Computed values

- Sn1 U1 (space group R-3m, no. 166): OFR2 DOS within ~0.2 eV of E_F 1.689 states/eV per atom, mean carrier speed at the Fermi energy 2.749 10⁵ m/s, spin polarization near the Fermi level 61.66 %, largest on-site spin moment 1.997 Bohr magnetons, total-energy difference E − E_P4/mmm -11.73 meV/atom
- Hf2ZrTiSi4 (space group Pm): revTPSS DOS within ~0.2 eV of E_F 0.264 states/eV per atom
- C5H5BO4 (space group P21/c), +2.4% biaxial strain in the (001) plane: evGW0@r²SCAN calculated direct band gap 5.773 eV
- Nb1 O8 Sc2 V1 (space group Amm2, no. 38): DFT (PBEsol) (remark: doubtful) hole effective mass (harmonic mean over directions) 2.171 m_e